Calculated properties

Crystal, System, Method, Remark, Permittivity between fields of ±1 MV/cm (normal to the film), Polarization induced by 1 MV/cm (normal to the film) [μC/cm²], Energy density stored at 1 MV/cm (normal to the film) [J/cm³]
rutile polymorph of TiO2, "(001)-oriented film under +3% biaxial strain, space group I-4, axes of the ideal rutile cell with a ≤ b, single domain, 0 K, constant strain", DFT (LDA), the same calculation in r2SCAN+rVV10 missed its lab check; undoped rutile TiO2 comes out much too soft, 336, 29.63, 17.10